DFT results

DFT (LDA) predicts that polar orthorhombic HfO2 (space group Pca2₁) ((101)-oriented layer strained biaxially by +2%, whole-crystal polarization flip by way of the tetragonal polymorph) (remark: not checked against measurements) has a ferroelectric switching energy barrier of 62.6 meV per formula unit and a spontaneous polarization Ps (half the switched charge along c) of 51.9 μC/cm2.

r²SCAN+rVV10 gives Pca2₁ HfO2 with Lu on 6.25% and Nb on 6.25% of the cation sites (0 GPa, one Hf28Lu2Nb2O64 quasirandom supercell, spatially uniform +P to −P switching, tetragonal pathway) (remark: not checked against measurements) a ferroelectric switching energy barrier of 72.1 meV per formula unit, a ΔE(reversed − initial), same dopant site occupancy of -2.3 meV per formula unit and a spontaneous polarization Ps (half the switched charge along c) of 54.1 μC/cm2.

DFT-PBEsol predicts that Pca2₁ ZrO2 with 6.25% Ce on the cation sites ((111) film, +3% biaxial strain, one Zr30Ce2O64 SQS, lowest-barrier unconstrained switching path found, 32 f.u.) (remark: not checked against measurements; its saddle is one of uniform reversal) has a ferroelectric switching energy barrier of 1.7 meV per formula unit.

r²SCAN+rVV10 predicts that wurtzite AlN alloyed with B at 4.17% of the cation sites ((0001) film, +1% biaxial strain, one Al46B2N48 SQS, lowest-barrier unconstrained switching path found, 48 f.u.) (remark: not checked against measurements) has a ferroelectric switching energy barrier of 83.4 meV per formula unit.